DFT results

[r2SCAN+rVV10] amorphous-phase MgSiO₃, reaction Mg-O + H2O → Mg-OH + H-O of one molecule with one Mg-O bond, at one 1.99 Å bond picked as typical, with the attacked Mg bonded to 5 O, and the leaving O to 1 Si and 2 Mg at angles of 121° and 145° to the bond, with the molecule beside it, before it reacts (remark: a learned potential made the glass; other bonds change too): QTAIM charge of the attacked Mg center = 1.71 e, leaving O Bader charge = -1.62 e, Bader charge on the O atom of the molecule = -1.35 e, Bader charge on the transferred H atom = 0.66 e
[r2SCAN+rVV10] amorphous MgAl2O4, reaction Mg-O + H2O → Mg-OH + H-O of one molecule with one Mg-O bond, at one 1.97 Å bond picked for a low transition state, with the attacked Mg bonded to 5 O, and the leaving O to 1 Al and 2 Mg at angles of 94° and 137° to the bond, before the molecule comes (remark: a learned potential made the glass): QTAIM charge of the attacked Mg center = 1.68 e, leaving O Bader charge = -1.64 e
[r2SCAN+rVV10] amorphous-phase CaMgSi₂O₆, reaction Mg-O + H2O → Mg-OH + H-O of one molecule with one Mg-O bond, at one 2.02 Å bond picked for a low transition state and for a low product, with the attacked Mg bonded to 5 O, and the leaving O to 1 Si, 1 Mg and 1 Ca at angles of 88° and 118° to the bond, with the molecule beside it, before it reacts (remark: a learned potential made the glass; other bonds change too): QTAIM charge of the attacked Mg center = 1.69 e, leaving O Bader charge = -1.61 e, Bader charge on the O atom of the molecule = -1.38 e, Bader charge on the transferred H atom = 0.65 e